Calculated properties

[r²SCAN] hcp Ru Σ7 (21-30)[0001] symmetrical tilt grain boundary with Co impurity, on a Ru site at a distance of 2.0 Å from the grain boundary plane, 1 solute atom per 0.61 nm² of boundary (remark: this method missed its lab check): segregation energy from substitutional solution in bulk ruthenium (negative when the solute is bound) = -0.29 eV
[r²SCAN] P segregated to the coincidence interface between Ru(0001) and O-terminated alpha-quartz SiO2(0001), substituting for Ru 0.7 Å from the interface plane, one solute atom per 0.82 nm², matched at 13:4 surface cells, rotated by 13.9°, SiO2 strained by -0.9% and -0.9% (remark: not checked against measurements; an idealized interface, with no sites tried inside the SiO2): segregation energy from substitutional solution in bulk ruthenium (negative when the solute is bound) = -1.19 eV
[r²SCAN] copper at the coincidence-lattice interface of ruthenium (0001) with the nitrogen-terminated (111) face of TiN, substituting on the most open Ru site, one solute atom per 1.01 nm², matched at 16:13 surface cells, rotated by 13.9°, TiN strained by 0.3% and 0.3% (remark: not checked against measurements; an idealized interface, with no sites tried inside the TiN): segregation energy from substitutional solution in bulk ruthenium (negative when the solute is bound) = -0.26 eV
[GGA-PBEsol] P at the coincidence interface of Ru(0001) with β-Si3N4(0001), one solute atom per 1.58 nm², matched at 25:3 surface cells, rotated by 30°, Si3N4 strained by 2.6% and 2.6% (remark: not checked against measurements; an idealized interface, with no sites tried inside the Si3N4): solute binding energy at the most stable site relative to a substitutional site in bulk Ru, negative if bound = -1.91 eV